Computed values

At the HSE06 + transition-state theory with a kT/h prefactor level, oxygen vacancy near the a-SiO$_2$/a-InGaZnO$_4$ interface (1.6 Å into the amorphous SiO2 from interface 1, total charge +2, reaction: H in the O vacancy + H on a nearby anion → the vacancy + H2) (remark: one path at one site in one model; an end point may not be fully relaxed; may include a change elsewhere in the stack; more than one step, with one saddle converged; not checked against measurements) shows a log10(k$_{rev}$/s⁻¹) with zero-point energy correction at 125 °C of 10.0 and a log10(k$_{rev}$/s⁻¹) with zero-point energy correction at 400 °C of 11.4.
According to r2SCAN + transition-state theory with a kT/h prefactor, a regular O atom near the interface of amorphous HfO2 on amorphous InGa3Zn2O8 (3.4 Å into the amorphous HfO2 from interface 1, total charge +1, reaction: O-H → H on another O, sought towards the channel's middle) (remark: one path at one site in one model; an end point may not be fully relaxed; may include a change elsewhere in the stack; the path dips below its end; not checked against measurements) has a log10(k$_{rev}$/s⁻¹) with zero-point energy correction at 125 °C of 3.2 and a log10(k$_{rev}$/s⁻¹) with zero-point energy correction at 400 °C of 7.4.
According to HSE06 + transition-state theory with a kT/h prefactor, a Si dangling bond bonded to two C atoms and one N atom near the interface between nitrided SiO$_2$ and 4H-SiC(11$\bar{2}$0) (0.6 Å into the 4H-SiC from interface 1, total charge 0, reaction: Si• + HCl → Si-Cl + H) (remark: one path at one site in one model; the products have a lower arrangement; not checked against measurements) has a log10(k$_{rev}$/s⁻¹) with zero-point energy correction at 125 °C of 6.3 and a log10(k$_{rev}$/s⁻¹) with zero-point energy correction at 400 °C of 9.3.
According to r2SCAN + transition-state theory with a kT/h prefactor, a Ga DB (As_2O back-bonded) near Al$_2$O$_3$/In$_{0.5}$Ga$_{0.5}$As(001) with cation termination (0.5 Å into the In0.5Ga0.5As from interface 2, the lower cation-terminated (001) face of In0.5Ga0.5As against Al2O3, total charge 0, reaction: Ga• + H2O → Ga-OH + H) (remark: one path at one site in one model; the released atom ends up bonded, not free; the products have a lower arrangement; not checked against measurements) has a log10(k$_{rev}$/s⁻¹) with zero-point energy correction at 125 °C of 10.5 and a log10(k$_{rev}$/s⁻¹) with zero-point energy correction at 400 °C of 11.7.
At the HISS + transition-state theory with a kT/h prefactor level, an O vacancy near the interface of amorphous Al2O3 on bixbyite In2O3(001) (1.1 Å into the amorphous Al2O3 from interface 2, total charge +1, reaction: H in the O vacancy → the vacancy + H on a nearby anion) (remark: one path at one site in one model; an end point may not be fully relaxed; more than one step, with one saddle converged; the products have a lower arrangement; not checked against measurements) shows a log10(k$_{rev}$/s⁻¹) with zero-point energy correction at 125 °C of 1.1 and a log10(k$_{rev}$/s⁻¹) with zero-point energy correction at 400 °C of 6.1.
At the r2SCAN+rVV10 + transition-state theory with a kT/h prefactor level, a regular Si-O bond near the interface of HfO2/SiO2 on Si0.75Ge0.25(001) strained to Si (0.5 Å into the amorphous SiO2 from interface 1, the upper (001) face of Si0.75Ge0.25 against SiO2, total charge 0, reaction: Si-O + H2O → Si-OH + H-O) (remark: one path at one site in one model; the end differs between HSE06 and r2SCAN; not checked against measurements) shows a log10(k$_{rev}$/s⁻¹) with zero-point energy correction at 125 °C of 5.9 and a log10(k$_{rev}$/s⁻¹) with zero-point energy correction at 400 °C of 9.0.
At the r2SCAN+rVV10 + transition-state theory with a kT/h prefactor level, oxygen vacancy near the SiO$_2$/Si(001) interface (0.0 Å into the Si from interface 1, total charge 0, reaction: Si-Si + H2 → Si-H + H-Si) (remark: one path at one site in one model; the products have a lower arrangement; not checked against measurements) shows a log10(k$_{rev}$/s⁻¹) with zero-point energy correction at 125 °C of -5.8 and a log10(k$_{rev}$/s⁻¹) with zero-point energy correction at 400 °C of 2.1.
At the HISS + transition-state theory with a kT/h prefactor level, a regular O atom near the interface of amorphous HfO2 on amorphous InGaZnO4 (5.7 Å into the amorphous HfO2 from interface 1, total charge +1, reaction: O-H → H on another O, sought towards the channel's middle) (remark: one path at one site in one model; an end point may not be fully relaxed; the path dips below its end; not checked against measurements) shows a log10(k$_{rev}$/s⁻¹) with zero-point energy correction at 125 °C of 10.3 and a log10(k$_{rev}$/s⁻¹) with zero-point energy correction at 400 °C of 11.6.
At the RPBE + transition-state theory with a kT/h prefactor level, three-coordinated Si defect (2 × Si, 1 × O neighbors) near the interface of Si(001) with a SiO$_2$/HfO$_2$ stack, SiO$_2$ next to the Si (0.5 Å into the Si from interface 4, the lower (001) face of Si against SiO2, total charge 0, reaction: Si-H + H′2 → Si-H′ + HH′) (remark: one path at one site in one model; the same calculation in HSE06 missed its lab check) shows a log10(k$_{rev}$/s⁻¹) with zero-point energy correction at 125 °C of -15.3 and a log10(k$_{rev}$/s⁻¹) with zero-point energy correction at 400 °C of -3.6.
According to HSE06 + transition-state theory with a kT/h prefactor, Si_2O≡Si dangling bond near the Si(001)/Al$_2$O$_3$ interface (0.6 Å into the Si from interface 2, the lower (001) face of Si against Al2O3, total charge +1, reaction: Si-H → bare Si + H in a nearby bond) (remark: one path at one site in one model; this method missed its lab check) has a log10(k$_{rev}$/s⁻¹) with zero-point energy correction at 125 °C of 6.1 and a log10(k$_{rev}$/s⁻¹) with zero-point energy correction at 400 °C of 9.1.
According to r2SCAN+rVV10 + transition-state theory with a kT/h prefactor, a silicon dangling bond back-bonded to three oxygen atoms near the interface of SiO$_2$ with Si$_{0.75}$Ge$_{0.25}$(001) coherently strained to Si (3.6 Å into the amorphous SiO2 from interface 2, total charge 0, reaction: Si-Cl + H2O → Si-OH + HCl) (remark: one path at one site in one model; not checked against measurements) has a log10(k$_{rev}$/s⁻¹) with zero-point energy correction at 125 °C of -4.8 and a log10(k$_{rev}$/s⁻¹) with zero-point energy correction at 400 °C of 2.7.
At the r2SCAN + transition-state theory with a kT/h prefactor level, oxygen vacancy near the a-La$_2$O$_3$/a-SiO$_2$ interface (1.8 Å into the amorphous La2O3 from interface 1, total charge 0, reaction: the O vacancy + H2 → 2 H on its cations) (remark: one path at one site in one model; the products have a lower arrangement; a lower spin state wasn't relaxed; not checked against measurements) shows a log10(k$_{rev}$/s⁻¹) with zero-point energy correction at 125 °C of -19.6 and a log10(k$_{rev}$/s⁻¹) with zero-point energy correction at 400 °C of -6.1.
According to r2SCAN + transition-state theory with a kT/h prefactor, a Ga DB backed by three As atoms near the GaAs(110)/HfO$_2$ interface (1.0 Å into the GaAs from interface 1, the upper (110) face of GaAs against HfO2, total charge 0, reaction: Ga• + H2 → Ga-H + H) (remark: one path at one site in one model; the H2 is bound to the site; the released atom ends up bonded, not free; the products have a lower arrangement; not checked against measurements) has a log10(k$_{rev}$/s⁻¹) with zero-point energy correction at 125 °C of 8.7 and a log10(k$_{rev}$/s⁻¹) with zero-point energy correction at 400 °C of 10.7.
According to HISS + transition-state theory with a kT/h prefactor, a threefold-coordinated Ge with a dangling bond, bonded to two Ge and one Si, near the interface of SiO$_2$ on strain-relaxed Si$_{0.25}$Ge$_{0.75}$(001) (0.5 Å into the Si0.25Ge0.75 from interface 2, total charge 0, reaction: Ge-H → bare Ge + H in a nearby bond) (remark: one path at one site in one model; the products have a lower arrangement; the same calculation in HSE06 missed its lab check) has a log10(k$_{rev}$/s⁻¹) with zero-point energy correction at 125 °C of 3.2 and a log10(k$_{rev}$/s⁻¹) with zero-point energy correction at 400 °C of 7.4.
According to HISS + transition-state theory with a kT/h prefactor, Ge_2O≡Ge dangling bond near the Ge(001)/SiO$_2$ interface (0.6 Å into the Ge from interface 1, total charge 0, reaction: Ge• + H2O → Ge-OH + H) (remark: one path at one site in one model; the bonds that change differ from those named; the released atom ends up bonded, not free; an end point may not be fully relaxed; not checked against measurements) has a log10(k$_{rev}$/s⁻¹) with zero-point energy correction at 125 °C of 8.9 and a log10(k$_{rev}$/s⁻¹) with zero-point energy correction at 400 °C of 10.8.
According to HISS + transition-state theory with a kT/h prefactor, regular O atom near the a-HfO$_2$/a-In$_3$GaZn$_2$O$_8$ interface (3.9 Å into the amorphous In3GaZn2O8 from interface 2, total charge +1, reaction: O-H → H on another O, sought towards the channel's middle) (remark: one path at one site in one model; the products have a lower arrangement; not checked against measurements) has a log10(k$_{rev}$/s⁻¹) with zero-point energy correction at 125 °C of 0.0 and a log10(k$_{rev}$/s⁻¹) with zero-point energy correction at 400 °C of 5.5.